DFT results

Mo<sub>3</sub>Si [Pm-3n], vacancy-assisted tin migration, Mo-site species + V_Mo pair, chemical-potential range cut off by elemental precipitation or spontaneous vacancies, stability against other compounds not imposed; RPBE on r2SCAN geometries (remark: the same calculation in r2SCAN missed its lab check; an upper bound; diffusion in real samples may be far faster); E<sub>a</sub> for diffusion, equilibrium c<sub>v</sub>, Mo-rich 3.71 eV; E<sub>a</sub> for diffusion, equilibrium c<sub>v</sub>, Si-rich 3.30 eV
HfSiO4 [I41/amd], Si on Hf's site next to Si on Hf's site, charge +3, C1 symmetry, atom: the other of the defect's two Si, with 4 O as neighbours; r²SCAN (remark: further local modes may be missing); Einstein frequency along the stiffest axis (all other atoms fixed) 749 1/cm; middle principal Einstein frequency of the atom with the rest of the lattice held fixed 646 1/cm; lowest principal Einstein frequency of the atom with the rest of the lattice held fixed 560 1/cm
clean GaP(110) slab, etch step CH2F2(g) → CH2F (on 1 P) + F (on 1 Ga) (CH2F2 breaking its C-F bond), cell area 1.25 nm²; HSE06-D3(BJ)//r2SCAN+rVV10 (remark: not checked against measurements); reaction barrier with respect to the adsorbed reactant 1.02 eV; transition-state energy relative to the separated reactants 0.67 eV; reverse activation barrier, E<sub>a</sub>,rev 1.92 eV; highest overall barrier between any state and a later state on the energy profile 1.02 eV
gas-phase dissociative electron attachment e⁻ + LaCp2(SH) → LaCp2⁻ + SH; ωB97M-V//ωB97X-D3(BJ) (remark: not checked against measurements; a ground state's spin is unsure; spin-contaminated); minimum energy thermochemically required for the reaction at 0 K 3.76 eV
Zn-Ge codoped zincblende AlN with 16.7% and 16.7% of the cations replaced, respectively, fully relaxed, single Al<sub>32</sub>Zn<sub>8</sub>Ge<sub>8</sub>N<sub>48</sub> SQS; r2SCAN+rVV10; volume per cation 21.41 Å³
clean (0001) surface of cobalt, C atom (in CH3Al; bonded to 3 H and Al) of reacted AlMeCl2 (split into CH3Al (on Co) and 2 × Cl (on Co)), adsorbate coverage of 1.19 per nm²; r2SCAN on r2SCAN+rVV10 geometries (remark: other products may be lower); atoms-in-molecules (AIM) charge on C in the ground state -0.79 e
free-standing (11-20) film of 8 cation layers cut from hexagonal (P-3m1) La<sub>2</sub>O<sub>3</sub>, indexed in a 3.9 × 3.9 × 6.1 Å basis, double-sided HF adsorption, 2 per side per 41 Å² cell; r2SCAN+rVV10 (remark: not checked against measurements; sensitive to the arrangement of H; the k-mesh can miss a band edge); electron affinity measured from the bulk E<sub>C</sub> to the mean of the two surface vacuum levels 0.96 eV
OH-terminated m-HfO<sub>2</sub>(001) (7.6 bridging OH nm⁻²), surface Hf atom (bonded to 6 O, and to F of the adsorbate; 1.0 Å below the adsorbate-free surface's top heavy atom) beside reacted HF (split into F (on Hf) and H (on O)), adsorbate coverage of 0.95 per nm²; r2SCAN ΔSCF on r2SCAN+rVV10 geometries (remark: its lab check passed, but had no case like this; its calibration, in a metal, may not carry over; other products may be lower; less sure for a transition metal in a compound); Hf 4f7/2 core ionization energy (relative to the vacuum level of the surface with no adsorbate, calibrated using one experimental peak) 21.82 eV
amorphous Ga<sub>2</sub>O<sub>3</sub> (a-Ga<sub>2</sub>O<sub>3</sub>), O atom (bonded to 3 Ga; 3.38 Å from the defect) at an O vacancy holding one H (charge -1; as H on metal; the missing O was bonded to 3 Ga; nearest metals Ga at 1.6 Å, Ga at 1.9 Å, Ga at 2.1 Å, Ga at 3.2 Å and Ga at 3.4 Å); r²SCAN (remark: not checked against measurements; a learned potential made the glass; metals trap two of the electrons; without the cell's charged background, about 0.2 eV higher per unit of positive charge; with the core hole its sign may differ); initial-state ΔBE(O 1s) vs. the O mean in the defect-free film -0.06 eV; O 1s binding energy shift in the initial-state approximation, relative to the same atom without the defect 0.10 eV
CCTBA adsorbate on a pristine tantalum(110) surface, non-dissociative adsorption, θ = 0.81 nm⁻²; rev-vdW-DF2 (remark: partly dissociated, with a bond stretched by over 18%; at best metastable, as a reacted form is lower in r2SCAN+rVV10); shortest adsorbate–surface C–Ta distance 2.12 Å
H abstraction from adsorbed Ru(chd)(CO)<sub>3</sub>, giving Ru(cyclo[CH<sub>2</sub>CHCHCHCHCH])(CO)<sub>3</sub>* and H*, on ruthenium(10-15) bearing a CO precoverage of 5.9 nm⁻², 1.69 nm² cell, chd: 1,3-cyclohexadiene; harmonic transition-state theory on optB88-vdW//rev-vdW-DF2 (remark: the same calculation in rev-vdW-DF2 missed its lab check on clean surfaces' barriers; the barrier may be far too high, as the path may not begin at the reactant's lowest pose; any barrier to entering the layer is left out); decadic logarithm of the reactive sticking coefficient at 300 °C in the absence of blocking by the layer 0.0
Ga-Zn-O in the amorphous phase (Ga:Zn at. ratio 2:1), O atom (bonded to 1 Ga and 2 Zn; 2.97 Å from the defect) at interstitial H (charge +1; as a hydroxyl; nearest metals Ga at 2.4 Å, Zn at 2.5 Å, Zn at 2.6 Å, Ga at 2.8 Å and Ga at 3.1 Å); HSE06 on r2SCAN geometries (remark: such values missed their lab check; a learned potential made the glass); ¹⁷O quadrupolar coupling constant C_Q 5.42 MHz
C-type Y<sub>2</sub>O<sub>3</sub>, silicon atom occupying an yttrium lattice site adjacent to a calcium atom occupying an yttrium lattice site (Si<sub>Y</sub>–Ca<sub>Y</sub>), charge -1, spin 1/2, on the Y site with 6 O at a mean 2.28 Å and the Y site with 6 O at a mean 2.28 Å, about C1 symmetry, nucleus: O with 4 Y at 2.21 to 2.30 Å, 4.18 Å from the atom with the most spin; HSE (remark: this charge is never the stable one); ¹⁷O HFC principal value A<sub>ii</sub> (lowest in magnitude) -11.4 MHz; ¹⁷O HFC principal value A<sub>ii</sub> (second largest in magnitude) -11.8 MHz; ¹⁷O A-tensor eigenvalue of largest magnitude -19.6 MHz; core correction A<sub>1c</sub> to the ¹⁷O Fermi-contact hyperfine coupling 1.59 MHz
4H-SiC [P6<sub>3</sub>mc], scandium atom occupying a silicon lattice site adjacent to a chlorine atom occupying a carbon lattice site (Sc<sub>Si</sub>–Cl<sub>C</sub>), 4H polytype, charge +1, spin 1/2, on the quasi-cubic site of C and the quasi-cubic site of Si, about Cs symmetry, nucleus: C with 4 Si at 1.87 to 1.89 Å, 4.37 Å from the atom with the most spin, mean of 2 alike; r2SCAN on HSE06 geometries (remark: in a test radical the isotropic part was over 25% off the all-electron value); ¹³C isotropic hyperfine parameter a<sub>iso</sub> 36.3 MHz; ¹³C anisotropic hyperfine parameter b (A∥ = a + 2b) 1.22 MHz
β-Si3N4(0001) with 6.0 NH2 and 6.0 NH per nm², band of the antisymmetric N-H stretch of weakly hydrogen-bonded NH2 bonded to Hf and Si (one mode per cell) at the reacting site before the step N-HfCl3* + N2H4 → N-HfCl2(NHNH2)* + HCl (earlier: HfCl4 binds at N-H and loses Cl as HCl), 1.5 nm² cell; GGA-PBEsol; average length of the stretching bonds 1.025 Å
oxidative reaction between the ClO⁻ ion and the Si–H bond of Si(SiH<sub>3</sub>)F<sub>2</sub>–H (a molecular model of silicon) in aqueous medium, multistep oxidation in 1 M etchant with 3 extra explicit solvent waters; PBE0-D3(BJ)/SMD//B3LYP-D4 (remark: this method missed its lab check; only the oxidant's O transfer was searched, and its Cl transfer may be much faster); Δ‡G at 25 °C (greatest increase from the reactants or any preceding local minimum) 48.8 kJ/mol; lg(k/s⁻¹) per bond from Eyring theory at 25 °C and c(etchant) = 1 mol/L 4.2